Computed values

Ni3Al in amorphous form, melt-quenched, begun with parallel moments by r2SCAN on PBEsol geometries (remark: this functional tends to overestimate metals' moments; a learned potential made the glass) → average size of the atomic magnetic moments 0.13 μB, maximum atomic magnetic moment magnitude 0.55 μB